DFT results

Formula; Symmetry; System; Method; Remark; ¹⁷O CQ [MHz]; Local spin population from Voronoi analysis [electrons]
quartz (silicon dioxide); P3221, no. 154; Mg–F complex (Mg_Si–F_i), charge -2, spin 1/2, about C1 symmetry, nucleus: O with 1 Si at 1.67 Å and 1 Mg at 2.19 Å, part of the defect and with the most spin; r2SCAN on HSE06 geometries; -; -12.9; 0.819
monoclinic hafnium dioxide; P21/c, no. 14; O interstitial (O_i), charge -1, spin 1/2, about C1 symmetry, nucleus: O with 2 O at 2.03 to 2.30 Å and 3 Hf at 2.10 to 2.35 Å, part of the defect and with the most spin; r2SCAN on HSE06 geometries; this charge is never the stable one; -8.24; 0.575